Calculated properties

Formula & Space group & Case & Method & Result \\
\hline
hexagonal Ag$_2$Nb & P6/mmm, no. 191 & at 12 GPa & PET-OMAD-S (machine-learned potential) & softest optical mode frequency at q = 0 (negative if unstable) 54.04 1/cm \\
rhombohedral GaO$_6$V$_3$ & R3, no. 146 & on the lattice of ScV3O6 & GGA-PBEsol & softest optical mode frequency at q = 0 (negative if unstable) 144.8 1/cm \\
orthorhombic GeHf$_2$O$_8$Sn & Cmm2, no. 35 & - & PET-OMat-S (machine-learned potential) & softest optical mode frequency at q = 0 (negative if unstable) 87.57 1/cm \\
27R-SiC & R3m & -1.5% uniaxial strain along [1-100] & non-SCC DFTB (tight binding) & softest optical mode frequency at q = 0 (negative if unstable) 103.5 1/cm \\
trigonal B$_2$GaIn$_3$P$_6$ & P3m1, no. 156 & on the lattice of In3GaB2As6 & GGA-PBEsol & softest optical mode frequency at q = 0 (negative if unstable) 40.90 1/cm \\
RbKBaSrCl6 & R3 & - & r²SCAN & softest optical mode frequency at q = 0 (negative if unstable) 56.14 1/cm; relative permittivity ε$_r$ (electronic contribution, averaged over directions) 2.348; static refractive index n(0) averaged over directions 1.532; birefringence (n$_e$ − n$_o$) -0.009 \\
ordered CuS0.25Se0.25Te0.5 & P3m1, #156 & - & GGA-PBEsol & softest optical mode frequency at q = 0 (negative if unstable) 32.35 1/cm \\
trigonal CSc$_2$ & P-3m1, no. 164 & -1% biaxial strain in the (0001) plane & r²SCAN & softest optical mode frequency at q = 0 (negative if unstable) 206.9 1/cm \\
tetragonal SSiY$_2$ & I4$_1$/amd, no. 141 & - & MACE-MPA-0 (machine-learned potential) & softest optical mode frequency at q = 0 (negative if unstable) 91.61 1/cm \\
cubic BaCaSnZn & F-43m, no. 216 & - & PET-OMat-S (machine-learned potential) & softest optical mode frequency at q = 0 (negative if unstable) 59.53 1/cm \\
V2GaC MAX phase & - & +3.6% [11-20] uniaxial strain & r²SCAN & softest optical mode frequency at q = 0 (negative if unstable) 98.94 1/cm \\
monoclinic Cu$_2$HgPbSSe$_3$ & Cm, no. 8 & on the lattice of Cu2HgGeSSe3 & r²SCAN & softest optical mode frequency at q = 0 (negative if unstable) 18.56 1/cm \\